gas-phase dissociative ionization e⁻ + NEt2 → NEt⁺ (rearranged) + C2H5 + 2 e⁻, parent molecule: diethylaminyl radical
functional: B2GP-PLYP-D3(BJ)//ωB97X-D3(BJ)
remark: not checked against measurements
thermodynamic energy threshold E_thr at 0 K: 9.94 eV

low-density a-SiO2, one triplet O2 molecule, static geometry at the minimum-energy site of one simulation cell, centre 3.25 Å from the closest atom of the guest-free glass, closest contact O···O = 3.19 Å
functional: r2SCAN+rVV10
remark: the glass is a bond-switching model; the search can miss sites where the gas takes an electron or reacts
total Bader charge of the molecule: -0.01 e
spin moment on the molecule normalized to the free-molecule value: 1
intramolecular bond distance: 1.224 angstrom
maximum host-atom displacement: 0.02 angstrom
host strain energy: 0.00 eV

Y,Sc-codoped t-ZrO2 (P42/nmc) with 3.12% Y and 3.12% Sc on the cation sublattice and 1.56% of O sites vacant for charge compensation, cell and ions relaxed to zero stress, single Zr30YScO63 SQS cell
functional: r2SCAN meta-GGA
remark: the same calculation in r2SCAN+rVV10 missed its lab check
energy difference from the polar Pca2_1 phase, E − E(Pca2_1): 7.2 meV per formula unit

AlN(0001) with 75% F coverage relative to the top-layer Al sites, surface Al atom (bonded to 3 N, and to Cl of the adsorbate; 1.8 Å below the adsorbate-free surface's top heavy atom) beside reacted AlCl3 (split into AlCl2 (on Al and F) and Cl (on Al)), adsorbed at a surface density of 1.00 × 10¹⁴ per cm²
functional: r2SCAN ΔSCF on r2SCAN+rVV10 geometries
remark: its lab check passed, but had no case like this; the slab has an unscreened polarization field; other products may be lower
final-state (screening) contribution to the Al 2p3/2 binding energy shift from the substrate line: 0.11 eV

gaseous GaH3(CO)⁺, doublet, cation of: carbonyltrihydridogallium
functional: ωB97X-D3(BJ)
zero-point energy: 0.675 eV
min. harmonic vib. freq.: 199 cm⁻¹
highest harmonic vibrational frequency: 2369 cm⁻¹

Lu6Ni2Ga (Immm), r2SCAN structure, axes a < b < c
functional: DFT (PBEsol)
specific Sharvin conductance, (001) plane: 0.204 ×10¹⁵ S/m²
specific Sharvin conductance, (100) plane: 0.288 ×10¹⁵ S/m²
specific Sharvin conductance, (010) plane: 0.225 ×10¹⁵ S/m²
specific Sharvin conductance, (110) plane: 0.265 ×10¹⁵ S/m²
specific Sharvin conductance, (101) plane: 0.263 ×10¹⁵ S/m²
specific Sharvin conductance, (011) plane: 0.216 ×10¹⁵ S/m²

perovskite (SrHfO3)_8 containing 6 substitutional Ca at Sr positions, one quasi-random atomic arrangement, lattice vectors frozen at their stress-free values, symmetry P21/m, pseudo-cubic axes a, b, c from shortest to longest, one domain at 0 K
functional: DFT (PBEsol)
remark: the same calculation in r2SCAN+rVV10 missed its lab check
average total (electronic + ionic) dielectric constant: 30.3
static dielectric tensor component ε_aa: 37.8
total (electronic + ionic) dielectric constant along b: 28.4
c-axis static κ: 24.8

gas-phase reaction cyclo[C(CH2CH3)(SiI3)CHCHCHCH] → cyclo[C(CHCH3)CHCHCHCH] + SiHI3
functional: rev-vdW-DF2//PBE0-D3(BJ)
remark: the same calculation in ωB97M-V missed its lab check on main-group barriers
activation enthalpy of an individual reaction step at 298 K: 253.1 kJ mol⁻¹

bimolecular gas-phase abstraction step CH3 + MoF5 → CH3F + MoF4
functional: r2SCAN-D4//ωB97X-D3(BJ)
remark: the same calculation in ωB97M-V missed its lab check on activation energies
enthalpy of activation at 298 K (triplet pathway, from separated reactants): 10.1 kJ mol⁻¹

O at an interstitial site in low-density amorphous InGaZnO4, ρ = 5.53 g cm⁻³, at a site where it rests at charge 0 as a peroxide ion, with O bonded to Zn at 2.00 Å, In at 2.12 Å, Zn at 2.35 Å, In at 2.64 Å, and O bonded to In at 2.09 Å, Fermi level at the conduction band minimum, against ½O2
functional: HSE06 (relaxed in HSE06)
remark: a learned potential made the glass; not checked against measurements, and a related check on crystals missed; one site in one model
energy required to form the defect in charge state 0: 1.05 eV
energy required to form the defect in charge state -2: -2.02 eV

an isolated pair of neutral Si and Cd atoms, lowest electronic state found, spin-unrestricted
functional: scalar-relativistic r2SCAN
S² expectation value at an internuclear distance of 1.8 Å: 2.01
S² expectation value at an internuclear distance of 2 Å: 2.01
S² expectation value at an internuclear distance of 2.2 Å: 2.01
S² expectation value at an internuclear distance of 2.4 Å: 2.02

InP (F-43m) with O on 1.56% of the P sites (3.1×10²⁰ cm⁻³), periodic array of neutral dopants, at the undoped r2SCAN+rVV10 lattice
functional: r2SCAN meta-GGA
remark: not checked against measurements
average relative change in lattice parameter for an unconstrained cell: -0.177 %
fractional lattice constant change divided by dopant number density: -5.77 Å^3
theoretical bandgap variation arising from impurity-induced lattice strain alone: 0.031 eV

pristine GaAs(110), O atom (bonded to C, and to Ga of the surface; accepting an H bond from O) of intact adsorbed acetylacetone (enol), adsorbed at a surface density of 0.74 × 10¹⁴ per cm²
functional: r2SCAN ΔSCF on r2SCAN+rVV10 geometries
remark: not checked against measurements; less sure, as electrons probably drifted into a level that the hole pulls down
O 1s XPS chemical shift from O bound to C in gas-phase acetylacetone (Hacac): 0.29 eV
final-state (screening) part of the O 1s shift (relative to O bonded to C in gaseous Hacac): -1.92 eV

half-Heusler MgPdSb, orientation-averaged, single crystal, diffuse surface scattering (p = 0)
functional: r2SCAN + a Boltzmann size-effect model
remark: not checked against measurements; its bulk resistivity comes from a calculation that missed its lab check
ρ_film (5 nm, 295 K): 21.1 micro-ohm cm
ρ_film (10 nm, 295 K): 15.8 micro-ohm cm
ρ_film (20 nm, 295 K): 12.9 micro-ohm cm
ρ_film (50 nm, 295 K): 11.2 micro-ohm cm

aqueous half-reaction [Ce(OH)(H2O)7]³⁺ + e⁻ ⇌ [Ce(OH)(H2O)7]²⁺
functional: r2SCAN-D4/SMD//B3LYP-D4 with no outer waters and a literature proton hydration energy
remark: the same calculation in ωB97M-V/SMD missed its lab check; the method's mean absolute error on like measurements is 0.26 V; Ce's f orbital was held fixed, which can move it by several kJ/mol
standard electrode potential vs SHE: 0.79 V

monoclinic ZrO2(010) between TiN(001) electrodes, Zr atom (bonded to 7 O at 2.01 to 2.79 Å and 1 N at 2.64 Å; 2.7 Å into the monoclinic ZrO2(010) from the electrode's outer plane) in a stack
functional: PBEsol ΔSCF on r2SCAN geometries
remark: atoms' shifts narrowly missed their lab check; one small model of the interface; the stack has a lower, rebuilt form; the stack's own moments are left out; a final state screened by an electron from the metal, up to 1 eV under the poorly screened one; the oxide's binding energies are probably too high
offset of the solid's Fermi-referenced Zr 3d binding energy from the vacuum-referenced Zr 3d ionization energy of gaseous ZrF4: -8.59 eV

Mo + Re system (two neutral atoms in free space), putative electronic ground state
functional: scalar-relativistic r2SCAN
gap from the lowest to the next electron configuration found with the atoms 1.5 Å apart: 0.53 eV
gap from the lowest to the next electron configuration found with the atoms 1.6 Å apart: 0.34 eV
gap from the lowest to the next electron configuration found with the atoms 1.8 Å apart: 0.15 eV
gap from the lowest to the next electron configuration found with the atoms 2 Å apart: 0.24 eV

AlClI(a) → AlCl(a) + I(a) on CoAl(110)-Al/Co
functional: RPBE//rev-vdW-DF2
remark: a bond is so stretched that an adsorbate may be little more than its pieces
activation energy from the adsorbed reactant: 0.17 eV

3C-SiC (F-43m) with Sb on 1.56% of the Si sites (7.6×10²⁰ cm⁻³), periodic array of neutral dopants, at the undoped r2SCAN lattice, no spin-orbit coupling
functional: TASK on r2SCAN geometries
remark: not checked against measurements
height of the Fermi level above the conduction band bottom for rigid-band doping of the pure crystal to the same free-electron density: 0.450 eV
density of states at E_F with the host bands unperturbed and E_F shifted to give the same electron concentration: 2.7e+21 per eV per cm³

monoclinic zirconia, substitutional tungsten on the zirconium site (WZr), total spin moment of 0 μB in the +2 charge state and 1 μB in the +1 charge state
functional: HSE06 hybrid DFT
(2+/+) thermodynamic transition level above the valence band edge: 2.96 eV
(2+/+) thermodynamic transition level below the conduction band edge: 2.33 eV

one Ru adatom on freestanding monolayer h-BN with a single V_B, in-plane lattice expanded by 2% biaxially, transition state for permeation through the layer
functional: r2SCAN+rVV10
atom–sheet distance, measured from the sheet's mid-plane: 0.06 angstrom
electrons lost by Ru according to Bader charge analysis: 1.01 e
atomic moment of ruthenium by Hirshfeld analysis: 0.78 Bohr magnetons
M_tot: 1 Bohr magnetons
minimum Ru–N distance: 1.80 angstrom
E_def(sheet): 0.72 eV

pristine TiN(100), surface Ti atom (bonded to 5 N, and to O of the adsorbate; 0.2 Å above the adsorbate-free surface's top heavy atom) beside the adsorbed product of the step MoO2Cl2 → MoO2Cl* + Cl*, adsorbed at a surface density of 0.86 × 10¹⁴ per cm²
functional: PBEsol ΔSCF on r2SCAN+rVV10 geometries
remark: its lab check passed, but had no case like this; the product may have lower forms
E_B(Ti 2p3/2) − E_B(substrate Ti 2p3/2): 0.53 eV

CCHCO adsorbed on Ir(111)
functional: rev-vdW-DF2
d_min(C–Ir), adsorbate C to surface Ir: 1.98 angstrom
longest carbon-carbon bond length in the adsorbate: 1.51 angstrom
intra-adsorbate C–H bond length: 1.09 angstrom
intra-adsorbate C–O bond length: 1.20 angstrom

pristine W(110), reaction Hf(NMe2)4 → Hf(NMe2)3* + NMe2* (Hf(NMe2)4 = tetrakis(dimethylamido)hafnium) at a full inhibitor layer of butanal (bound by butanal → C4H7O* + ½ H2; 4.0 per nm²), less one molecule per cell,, simulation cell cross-section 1.48 nm²
functional: optB88-vdW//r2SCAN+rVV10
remark: not checked against measurements
apparent activation energy relative to the separated reactants: -0.73 eV
activation energy E_a referenced to the adsorbed state: 0.57 eV
transition-state energy difference between the inhibited and uninhibited surfaces (inhibited − uninhibited, each at its best site): 2.23 eV
ΔE, separated reactants → adsorbed products: -1.07 eV

sinoite (disilicon dinitride oxide), oxygen vacancy defect complexed with substitutional boron on the silicon site (VO–BSi), charge state -1
functional: r2SCAN meta-GGA
remark: such values missed their lab check; the frozen core may make Si's shifts 10 to 20% too large
initial-state Si 2p core-level shift ΔE_B with respect to the perfect crystal for the atom at 3.9 Å from the defect centre: -0.82 eV
initial-state Si 2p core-level shift ΔE_B with respect to the perfect crystal for the atom at 4.0 Å from the defect centre: -0.81 eV
initial-state Si 2p core-level shift ΔE_B with respect to the perfect crystal for the atom at 4.7 Å from the defect centre: -0.78 eV
initial-state Si 2p core-level shift ΔE_B with respect to the perfect crystal for the atom at 4.8 Å from the defect centre: -0.78 eV

monoclinic HfO2 (P21/c), vacancy of O next to a vacancy of O, charge -1, spin 1/2, on the O site with 4 Hf at a mean 2.20 Å and the O site with 4 Hf at a mean 2.20 Å, about Ci symmetry, nucleus: O with 3 Hf at 2.04 to 2.13 Å, 3.69 Å from the atom with the most spin, mean of 2 alike
functional: DD-PBE0 on HSE06 geometries
a_iso(¹⁷O): -3.31 MHz
anisotropic ¹⁷O hyperfine coupling constant b (A∥ = a + 2b): -0.54 MHz
C_Q(¹⁷O): -0.62 MHz
Voronoi spin population of the atom: 0.016 electrons

2×1-reconstructed Si(100) slab with both atoms of every dimer singly H-terminated, O atom (in ClOS; bonded to S, and to Si of the surface) of reacted SOCl2 (split into ClOS (on Si) and Cl (on Si)), adsorbed at a surface density of 0.85 × 10¹⁴ per cm²
functional: r2SCAN on r2SCAN+rVV10 geometries
remark: other products may be lower
net Bader charge of the oxygen atom in the ground state: -1.38 e
net Bader charge of the core-ionized oxygen atom, core-hole charge included: -0.83 e
change in adsorbate Bader electron population from the ground state to the core-hole state (overestimates electron transfer): 0.23

Al(hfac)I2 adsorbed on Al-terminated θ-CuAl2(001), hfac: hexafluoroacetylacetonate
functional: r2SCAN+rVV10//rev-vdW-DF2
remark: the same calculation in rev-vdW-DF2 missed its lab check on binding energies; an adsorbate has partly split; some starts fell apart, so it may be short-lived
Gibbs free energy change on adsorption (harmonic) at 200 °C and 10 Pa: -1.61 eV
Gibbs free energy change on adsorption (harmonic) at 300 °C and 10 Pa: -1.30 eV
Gibbs free energy change on adsorption (harmonic) at 400 °C and 10 Pa: -0.99 eV

Sc-substituted GaN in the layered hexagonal phase, kept flat, with Sc at 25% cation-site occupancy, epitaxially strained to the (0001) plane of the wurtzite phase at +1% biaxial strain, single Ga36Sc12N48 SQS
functional: r2SCAN+rVV10
remark: not checked against measurements
energy relative to the wurtzite film: 331.2 meV per formula unit

Pd13Tl9 (P-3m1), r2SCAN structure
functional: PBEsol + Boltzmann transport with a constant mean free path
remark: the same calculation in r2SCAN missed its lab check
n_H(295 K) from the magnitude of the mean Hall coefficient: 6.75 ×10²² cm⁻³
Hall mobility at 295 K normalized to a 1 nm mean free path: 0.384 cm2/V·s

α-alumina, aluminum vacancy defect complexed with substitutional carbon on the aluminum site (VAl–CAl), charge -3, C3 symmetry, local vibrational mode: the 2nd highest of 2
functional: r2SCAN meta-GGA
remark: its lab check passed, but had no case like this
change in harmonic wavenumber when the defect's carbon-12 atom is replaced by carbon-13: -5.9 cm⁻¹

amorphous indium-zinc oxide (2:1 In:Zn), Zn atom (neighbours O at 1.90, 1.94, 1.95 and 2.07 Å; nearest metal In at 2.97 Å; 4.34 Å from the defect) at interstitial H (charge 0; as H on metal; nearest metals Zn at 1.7 Å, In at 2.1 Å, Zn at 3.0 Å, Zn at 3.3 Å and In at 3.4 Å)
functional: r2SCAN meta-GGA
remark: a learned potential made the glass; the structure isn't a minimum in HSE06; this form is never the stable one in HSE06
s-like net spin within the atom's PAW radius: 0.000 electrons
p-orbital spin population in the atom's PAW sphere: 0.007 electrons
d contribution to the atomic spin moment inside the PAW sphere: 0.016 electrons